We ran r2SCAN with HSE06 band edges on substitutional Cr on the Zn site in chalcopyrite ZnSiAs₂ and found that its zero-phonon line (ZPL) for hole capture at q = -1 is 1.06 eV, its dFC (hole capture, initial charge state -1) is 0.11 eV, its mean phonon energy Eph for capture of a hole by the -1 charge state is 27 meV, its lower bound on the electron–phonon coupling strength (Huang–Rhys S) for hole capture at defect charge -1 is 4.1, its ΔEb (classical, nonradiative hole capture, q = -1) is 2.03 eV and its emission maximum assuming radiative hole capture by a center of charge -1 is 0.95 eV. When substitutional Al on the Ge site in orthorhombic Ag₂GeO₃ (P2₁2₁2₁) is calculated with r2SCAN with HSE06 band edges (remark: further charges may be stable), the ZPL of the conduction-band-to-defect transition (initial charge state 0) is 0.74 eV, the Franck–Condon shift for electron capture at charge 0 is 0.49 eV, the mean phonon energy ħω for electron capture at q = 0 is 48 meV, the S (Huang–Rhys, lower bound) for e⁻ capture at q = 0 is 10.2 and the configuration-coordinate crossing-point barrier for electron capture by the 0 charge state is 0.03 eV.